CuAl2 (space group I4/mcm), antisite disorder, long-range order parameter 0.89, where 1 is ordered and 0 random
functional: PBEsol
typical distance from Cu to the nearest Cu: 2.40 Å
typical distance from Cu to the nearest Al: 2.52 Å
typical distance from Al to the nearest Al: 2.70 Å

ruthenium aluminide (space group Pm-3m, cubic), random substitution of ruthenium by copper, 6.1 defects per 100 lattice sites, i.e. 12% of the Ru sublattice
functional: PBEsol
typical distance from Cu to the nearest Cu: 3.81 Å
typical distance from Cu to the nearest Ru: 2.88 Å
typical distance from Cu to the nearest Al: 2.59 Å
typical distance from Ru to the nearest Ru: 2.96 Å
typical distance from Ru to the nearest Al: 2.54 Å
typical distance from Al to the nearest Al: 2.91 Å

CuAl (space group C2/m), randomly placed Cu vacancies, 12.0 per 100 lattice sites, or 24% of the Cu sites
functional: PBEsol
typical distance from Cu to the nearest Cu: 2.49 Å
typical distance from Cu to the nearest Al: 2.43 Å
typical distance from Al to the nearest Al: 2.77 Å

a-Cu20Al80, prepared by the melt-quenching technique
functional: PBEsol
remark: a learned potential made the glass
typical distance from Cu to the nearest Cu: 2.62 Å
typical distance from Cu to the nearest Al: 2.46 Å
typical distance from Al to the nearest Al: 2.70 Å